Computed values

Compound	Space group	Functional	Result
NiPd$_2$Zn$_3$	No. 164	r2SCAN	V$_{zz}$(Ni) 0.14 ×10²¹ V/m²; η of the EFG at Ni 0.00; modulus of the nickel nuclear quadrupole coupling e²Qq/h 0.559 MHz; highest NQR transition frequency for Ni 0.279 MHz
Ba2IrSnN	P4/mmm	HSE06	calculated energy band gap 0.0 eV
Ca3Pd2As4	C2/m	r2SCAN	⟨V$_{Bader}$⟩(Ca) 13.7 Å³; ⟨V$_{Bader}$⟩(Pd) 20.8 Å³; ⟨V$_{Bader}$⟩(As) 26.0 Å³
AcCdIO$_6$	No. 149	r2SCAN	conduction-band density-of-states effective mass 0.49 m_e; effective density of states for electrons at T = 300 K 8.6e+18 cm^-3; energy separation between the two lowest conduction bands 3.08 eV; effective mass (holes) 6.3 m_e; effective hole mass for density of states calculations 12 m_e; VB effective density of states at 300 K 1.1e+21 cm^-3
F7 Fr2 Th1	No. 15	r2SCAN	total spin moment (SOC included) 0.99 μB per formula unit
Sr$_6$MgAg	No. 139	r2SCAN	number of electrons in occupied 4d states per Ag atom 9.9; Ag 4d-band center vs. E$_F$ (occupied states) -4.54 eV
Ca2Au6Ge3	P-62m	r2SCAN	hyperbolic bandwidth 0.00 eV; average interband contribution to Im(ε) in the 800–2500 nm range 37
BaMn$_3$As$_3$	No. 176	r2SCAN	NN Mn–As separation 2.48 Å; NN Ba–As separation 3.46 Å
MgPtO$_2$	No. 65	r2SCAN	heat of formation -1.7 eV/atom
Sc$_3$ZrO	No. 123	r2SCAN	number of electrons in occupied 3d states per Sc atom 1.8; Sc 3d-band center vs. E$_F$ (occupied states) -1.51 eV; number of electrons in occupied 4d states per Zr atom 3.2; Zr 4d-band center vs. E$_F$ (occupied states) -1.22 eV; number of electrons in occupied 2p states per O atom 5.0; O 2p-band center vs. E$_F$ (occupied states) -6.14 eV
Rb$_2$CuNiCl$_6$	No. 139	HSE06	largest absolute integrated magnetization in any Ni atomic sphere 1.65 μB; largest absolute integrated magnetization in any Cu atomic sphere 0.61 μB
MnSO$_4$	No. 31	HSE06	calculated energy band gap 6.1 eV
TlFeScCl6	C2	r2SCAN+U+rVV10	volume per atom 28 Å^3/atom
Hf$_2$TiPt$_4$Sb$_4$	No. 121	r2SCAN + SOC	SOC-induced valence-band spin splitting 0.00 meV; conduction-band spin splitting 0.00 meV; CB spin-splitting coefficient α 0.12 eV Å
SbAsP$_2$	No. 160	HSE06	calculated energy gap including spin-orbit interaction 0.00 eV
La2CoGaO6	R-3	r2SCAN+U	bulk modulus K 195 GPa
Rb$_4$Mg$_3$MnF$_{12}$	No. 229	r2SCAN+U shifted to the HSE06 gap	direct-transition absorption onset at α = 10 × 10⁴ cm⁻¹ 9.49 eV; direct optical absorption coefficient α at λ = 589 nm 0.00 per μm; theoretical maximum power conversion efficiency of a 0.5 μm thick solar cell from direct absorption 0.0 %
Y2Rh3IrSi4	P-4m2	r2SCAN	ε″ (interband, 3 eV) 10; ε″ (interband, 5 eV) 7.6
LaSc$_2$P$_3$	No. 164	r2SCAN	real permittivity ε′ at 633 nm 9.1; absorptive part ε$_2$ of the complex permittivity for 633 nm light 11
BaBiSb	No. 11	r2SCAN+rVV10	number of electrons in occupied 5p states per Ba atom 6.0; Ba 5p-band center vs. E$_F$ (occupied states) -14.01 eV; number of electrons in occupied 6s states per Bi atom 1.9; Bi 6s-band center vs. E$_F$ (occupied states) -10.70 eV; number of electrons in occupied 6p states per Bi atom 3.7; Bi 6p-band center vs. E$_F$ (occupied states) -2.18 eV
KLiCuBr$_3$	No. 12	r2SCAN + SOC	electronic band gap at the r2SCAN+SOC level 2.29 eV
Sr$_2$PtSn$_3$	No. 69	r2SCAN	average Sr Bader charge 1.43 e; average Pt Bader charge -1.38 e; average Sn Bader charge -0.49 e
BaIn3Ga	I4mm	r2SCAN	number of electrons in occupied 5p states per Ba atom 5.9; Ba 5p-band center vs. E$_F$ (occupied states) -14.23 eV; number of electrons in occupied 5s states per In atom 1.1; In 5s-band center vs. E$_F$ (occupied states) -5.68 eV; number of electrons in occupied 5p states per In atom 2.2; In 5p-band center vs. E$_F$ (occupied states) -3.08 eV
Hf2PdSb3	P-4m2	r2SCAN	free-carrier plasma frequency 3.96 eV; root-mean-square Fermi velocity 5.39 ×10⁵ m/s; product of electrical resistivity ρ and carrier mean free path λ 19.8 ×10⁻¹⁶ Ω m²; lowest Drude plasma frequency 1.66 eV; largest principal value of ω$_p$ 4.71 eV; electrical resistivity times electron mean free path (ρ·λ) for transport along the best axis 14.9 ×10⁻¹⁶ Ω m²
CsK$_2$InCl$_6$	No. 146	r2SCAN+rVV10	conduction-band effective mass 0.93 m_e
Cu(O$_2$)F$_2$	No. 12	r2SCAN+rVV10	number of electrons in occupied 3d states per Cu atom 9.1; barycentre of the filled part of the Cu 3d band referenced to the valence band edge E$_v$ -2.17 eV; number of electrons in occupied 2p states per O atom 3.7; barycentre of the filled part of the O 2p band referenced to the valence band edge E$_v$ -4.69 eV; number of electrons in occupied 2p states per F atom 5.7; barycentre of the filled part of the F 2p band referenced to the valence band edge E$_v$ -4.45 eV
La2Zn4Ga3Sn	P-4m2	r2SCAN	Fermi-level DOS including spin-orbit effects 0.31 per eV per atom
Ca$_2$MnPd$_4$As$_3$	No. 115	r2SCAN	number of electrons in occupied 4p states per As atom 4.0; As 4p-band center vs. E$_F$ (occupied states) -3.76 eV
Ac2AlVO6	C2/m	r2SCAN+U	V$_{zz}$(Al) -0.28 ×10²¹ V/m²; η of the EFG at Al 0.01; modulus of the aluminum nuclear quadrupole coupling e²Qq/h 0.983 MHz; highest NQR transition frequency for Al 0.295 MHz; V$_{zz}$(Ac) 3.98 ×10²¹ V/m²; η of the EFG at Ac 0.21
Ac3Pa2N5S2	I4/mmm	r2SCAN shifted to the HSE06 gap + SOC	calculated absorption onset relative to the band gap 1.41 eV; direct-transition absorption onset at α = 10 × 10⁴ cm⁻¹ 3.95 eV; direct optical absorption coefficient α at λ = 589 nm 0.063 per μm; theoretical maximum power conversion efficiency of a 0.5 μm thick solar cell from direct absorption 5.8 %
La$_2$RuRh$_3$P$_4$	No. 115	r2SCAN	modulus of rigidity (G) 84.3 GPa; E-modulus 215 GPa; Poisson ratio (ν) 0.28; mass density 7.97 g cm⁻³; B 161 GPa; A^U 0.03
Cr$_2$NiPt$_6$	No. 69	r2SCAN	V$_{zz}$(Cr) 0.80 ×10²¹ V/m²; η of the EFG at Cr 0.99; modulus of the chromium nuclear quadrupole coupling e²Qq/h 2.91 MHz; highest NQR transition frequency for Cr 1.68 MHz; V$_{zz}$(Ni) -5.30 ×10²¹ V/m²; η of the EFG at Ni 0.62